We ran r²SCAN molecular dynamics on the recoil ejection of HfBr2 from the surface of bromine-modified monoclinic HfO₂(1̄11) (formerly bare, O substituted by 2 Br, 5.3 per nm²) (outward normal recoil direction for the entire HfBr₂ unit, held by 3 Hf-Br and 1 Hf-O bonds to the surface, Hf 2.07 Å below the uppermost atom, 1.31 nm² slab at 0 K) (remark: not checked against measurements; it probably comes clear as an ion, and the cost of making it neutral is counted; may be off, as the trajectory didn't conserve energy well; the threshold for a recoil of one of its atoms alone could be quite different) and found that its recoil threshold Eth, Hf removed as HfBr₃O is 11.9 eV.